First-principles data

compound & space group & method & result \\
\hline
Sr5Pu3O12 & P-62m & HSE06 & calculated gap of one spin 4.70 eV \\
Au$_2$Ag$_3$Pd$_4$ & C2/m, no. 12 & r2SCAN & calculated band gap 0.00 eV \\
NbZn16 & Cmcm & r2SCAN & elastic constant (C44) 52.0 GPa; elastic constant (C55) 63.5 GPa; elastic constant (C66) 36.1 GPa \\
HgPb$_2$SrF$_8$ & Pmmm, no. 47 & r2SCAN & electron mass (along a) 0.72 m_e; electron mass (along b) 0.99 m_e; electron mass (along c) 1.3 m_e \\